First-principles data

Task: estimate the rev-vdW-DF2 result for HF on Rh(111).
Answer: intra-adsorbate F–H bond length 0.95 Å

Q: What does rev-vdW-DF2 give for HF adsorbed on Si-terminated tetragonal MoSi2(112) precovered with 14.5 F per nm² (1.24 nm² cell) (remark: the surface itself rearranges; an adsorbed state may be short-lived; the layer has a lower arrangement that the search missed; may include a further rebuilding of the surface)?
A: The intra-adsorbate F–H bond length is 0.94 Å.

Task: estimate the rev-vdW-DF2 result for adsorbed HF on Ni–Si-terminated NiSi(010) (lattice constants ordered b < a < c).
Answer: intra-adsorbate F–H bond length 0.95 Å

Q: What does rev-vdW-DF2 give for HF on Mo(321) with 10.8 preadsorbed F atoms per nm² (1.11 nm² cell)?
A: The intra-adsorbate F–H bond length is 0.94 Å.

Task: estimate the rev-vdW-DF2 result for HF adsorbed on Al-terminated RuAl(100) (remark: some starts fell apart, so it may be short-lived).
Answer: intra-adsorbate F–H bond length 0.97 Å